Calculated properties

InAlPAs (space group Pmm2), -1.5% uniaxial deformation along [001]; DFT (PBEsol); lowest optical phonon frequency at Γ (imaginary shown as negative) 75.92 cm-1
TaO₂ (space group I4₁/a), shear strain of +4.5% between the [110] and [001] directions; MACE-MPA-0 (machine-learned potential); lowest optical phonon frequency at Γ (imaginary shown as negative) 53.37 cm-1